Simulation summary

Q: What does DFT-PBEsol give for Al6Ir5Rh in P4/mmm, tetragonal (remark: doubtful)?
A: The density of states within about 0.4 eV of the Fermi level is 0.254 states/eV per atom.

Task: estimate the DFT-PBEsol result for CrNb3Ti2N6 in Cm, monoclinic.
Answer: density of states within about 0.4 eV of the Fermi level 0.502 states/eV per atom, spin polarisation near the Fermi level 6.67 % and largest spin moment on one atom 2.203 μB

Q: What does DFT-PBE give for SnBaO2 in P4mm, tetragonal (-2.25% biaxial strain in the (001) plane)?
A: The lattice constant a is 4.177 Å, the density is 6.072 g/cm³, the mean distance to the nearest neighbour is 2.320 Å, the shortest distance from Sn to its first shell of neighbours is 2.223 Å, the longest distance from Sn to its first shell of neighbours is 2.223 Å and the strain normal to the (001) plane is 6.274 %.

Task: estimate the PBE+D3(BJ) result for ordered In0.5Al0.5Sb in Amm2, orthorhombic (+1.5% shear strain between [100] and [010]) (remark: doubtful: it relaxed to a cell whose proportions differ from the given one's by over 8%).
Answer: density of states within about 0.2 eV of the Fermi level 0.353 states/eV per atom, energy relative to the unstrained cell 0.441 meV/atom and shear stress 0.403 GPa

Q: What does DFT (LDA) give for TaGaSr2O6 in I4/m, tetragonal (+1% biaxial strain in the (001) plane, other dimensions held)?
A: The computed smallest direct gap is 3.933 eV.

Task: estimate the DFT-PBE result for MgLi2Sb2O7 in I4/mmm, tetragonal (at 6 GPa).
Answer: hole mass (harmonic mean over directions) 2.071 m_e

Task: estimate the SevenNet-0 (machine-learned potential) result for Pb2SnSeTe2 in Imm2, orthorhombic (remark: without LO-TO splitting).
Answer: top optical phonon 116 cm-1

Q: What does DFT-PBE give for Tl4GaAlSb6 in Pm (on the lattice of In4GaAlSb6)?
A: The computed band gap is 0.0 eV.

Q: What does optB88-vdW give for GeSi2N4 in P21/m?
A: The computed smallest direct gap is 3.911 eV.

Q: What does rev-vdW-DF2 give for PbSnTe2 in Pmn2_1, orthorhombic?
A: The volume is 34 Å³/atom.

Q: What does r2SCAN+rVV10 give for Mg4VN4 in P-43m?
A: The density of states within about 0.2 eV of the Fermi level is 0.311 states/eV per atom, the spin polarisation near the Fermi level is 100 % and the largest spin moment on one atom is 1.112 μB.

Q: What does HSE06@PBE give for NaSb2NbO6 in P4mm, tetragonal?
A: The computed smallest direct gap is 2.300 eV.

Task: estimate the DFT-r2SCAN result for InGa4Sb5 in R3m (+2% biaxial strain in the (0001) plane).
Answer: volume 31 Å³/atom

Q: What does DFT (LDA) give for GaIn2Se2S2 in P3m1, trigonal (at 8 GPa)?
A: The density of states within about 0.2 eV of the Fermi level is 0.455 states/eV per atom.

Task: estimate the LDA+U result for WCdZn2O6 in Imm2, orthorhombic.
Answer: computed smallest direct gap 1.393 eV

Task: estimate the HSE06@PBE result for an atomically thin sheet of GeSe.
Answer: computed band gap 1.2 eV